DFT results

Substitutional arsenic on the antimony site (site 4 of 6) in orthorhombic ordered In₀.₆₂₅Al₀.₃₇₅Sb (No. 38) (1 of 16 replaced) was studied in HSE06 hybrid DFT, where its calculated widest gap in the density of states around E_F equals 0.851 eV and its calculated occupied-unoccupied gap equals 0.851 eV. A neutral O vacancy (site 1 of 5) in Ca2VMnO7 (Cm) (33-atom cell) was studied in HSE06 hybrid DFT, where its calculated widest gap in the density of states around E_F equals 2.766 eV, its calculated occupied-unoccupied gap equals 2.766 eV, its total magnetization of the cell equals 8 Bohr magnetons and its largest local spin magnetic moment μ_spin equals 2.468 Bohr magnetons. Within DD-r2SCANH, monoclinic CdI₃ (No. 5) is found to have a calculated widest gap in the density of states around E_F of 3.597 eV and a calculated occupied-unoccupied gap of 3.597 eV. Pb substituting for In in AgInGeS4 (I-4) (1 in 5) was studied in HSE06 hybrid DFT, where its calculated widest gap in the density of states around E_F equals 1.192 eV, its calculated occupied-unoccupied gap equals 0.512 eV, its total magnetization of the cell equals 1 Bohr magnetons and its largest local spin magnetic moment μ_spin equals 0.147 Bohr magnetons.